Crystal & Method & Remark & Through-sheet diffusion barrier from the deepest site [eV] \\
\hline
one In atom on defect-free freestanding single-layer 1H-WSe2 & RPBE on r²SCAN+rVV10 geometries & not checked against measurements & 6.10 \\
one Zr atom on free-standing monolayer GaSe with one Se vacancy in the upper face & RPBE on r²SCAN+rVV10 geometries & not checked against measurements; assumes that the spin changes freely; a lower state that displaces an atom of the sheet isn't counted & 2.79 \\
1T-TiS2 monolayer, free-standing, with one top-side S point vacancy and one Zr atom & rev-vdW-DF2 on r²SCAN+rVV10 geometries & not checked against measurements; the atom pulls one of the sheet's from its place; assumes that the spin changes freely; a lower state that displaces an atom of the sheet isn't counted & 1.07 \\
single Nb atom on free-standing monolayer 1H-MoSe2 with one Se of the top layer substituted by O & r²SCAN+rVV10 & not checked against measurements; the highest hop lies on one face, not in the crossing; assumes that the spin changes freely; at its deepest site the atom has taken the place of one Mo, which it pushed off; a lower state that displaces an atom of the sheet isn't counted & 1.91 \\
one Ga atom on free-standing monolayer 1H-MoTe2 with one Mo vacancy & r²SCAN+rVV10 & not checked against measurements; the highest hop lies on one face, not in the crossing; assumes that the spin changes freely; leaving the opening costs more & 2.07 \\